{"formula": "AlN", "sg": "#186", "case": "ordered alloy formed by replacing 1 out of every 8 Al atoms with Sc, hexagonal wurtzite, P3m1-symmetric Al7ScN8 cell with no net charge, stretched along [0001], free of lateral and shear stress", "xc": "DFT (r2SCAN)", "lateral strain in the [2-1-10] direction at 1% elongation [%]": -0.2, "lateral strain in the [2-1-10] direction at 2.5% elongation [%]": -0.5, "lateral strain in the [2-1-10] direction at 5% elongation [%]": -1.0, "lateral strain in the [2-1-10] direction at 7.5% elongation [%]": -1.4, "lateral strain in the [2-1-10] direction at 10% elongation [%]": -1.6, "lateral strain in the [2-1-10] direction at 12.5% elongation [%]": -1.8}